Simulation summary

Formula & Space group & System & Functional & Result \\
\hline
Cu2ZnSiSe3S & Cm & electrons & r2SCAN+SOC & Seebeck coefficient S at T = 300 K and doping concentration 1e+18 cm⁻³ -262 μV/K; Seebeck coefficient S at T = 300 K and doping concentration 1e+19 cm⁻³ -100 μV/K; Seebeck coefficient S at T = 300 K and doping concentration 1e+20 cm⁻³ -45 μV/K \\
Ba$_{2}$GeO$_{2}$S$_{2}$ & P2$_{1}$/m, No. 11 & - & r²SCAN & ε$_{s}$ 11.2 \\
Li2O2 & P-6m2 & holes & HSE06+SOC & Seebeck coefficient S at T = 600 K and doping concentration 1e+18 cm⁻³ 773 μV/K; Seebeck coefficient S at T = 600 K and doping concentration 1e+19 cm⁻³ 575 μV/K; Seebeck coefficient S at T = 600 K and doping concentration 1e+20 cm⁻³ 378 μV/K; Seebeck coefficient S at T = 600 K and doping concentration 1e+21 cm⁻³ 191 μV/K \\
spinel mercury indium sulfide & - & - & r²SCAN & averaged Hg self-IFC 60 N/m; averaged In self-IFC 119 N/m; averaged S self-IFC 117 N/m \\
CaCu5-type SrCu5 & P6/mmm & - & r²SCAN & ħω_p,a 4.8 eV; ω$_{p}$ (E ∥ c) 7.5 eV \\
Ca$_{6}$InO$_{8}$ & Fm$\bar{3}$m, No. 225 & - & r²SCAN & per-axis rms displacement of Ca atoms from equilibrium at 0 K 0.046 Å; per-axis rms displacement of In atoms from equilibrium at 0 K 0.033 Å; per-axis rms displacement of O atoms from equilibrium at 0 K 0.057 Å \\
BiScO3 & C2/c & Bi 4f7/2 core level & HSE & binding energy relative to the valence band maximum 155.26 eV \\
O$_{12}$ReTm$_{6}$ & R$\bar{3}$, No. 148 & - & r²SCAN & average phonon frequency of the Tm atoms 140 cm-1; average phonon frequency of the Re atoms 192 cm-1; average phonon frequency of the O atoms 432 cm-1 \\